Compound  Space group  Case  experiment  Functional  Result
stishovite (SiO2)  P42/mnm  -  SiO2 (amorphous): electron mass = 0.5 m_e (film, tunnelling effective mass, thermally grown thin oxide, Fowler-Nordheim tunnelling)  DFT (r2SCAN)  electron effective mass 0.43 m0
TiZn2  Fd-3m, no. 227  input symmetry: R32, No. 155  -  DFT (LDA)  DOS within ~0.4 eV of EF 0.843 states/eV per atom; spin polarisation of the electronic states near the Fermi level -14.66 %; largest local magnetic moment (spin contribution) 0.909 μB
zinc-blende SiSn  -  -  -  DFT (r2SCAN)  GH 41.97 GPa; VRH Young's modulus 103.1 GPa; ΔE (vs. R-3m phase) -104.9 meV per atom; Hill-averaged Poisson ratio 0.229; Vickers hardness predicted by an empirical model 6.338 GPa
Fe5SiC  Cmcm  -  -  DFT-PBE  largest local magnetic moment (spin contribution) 2.620 μB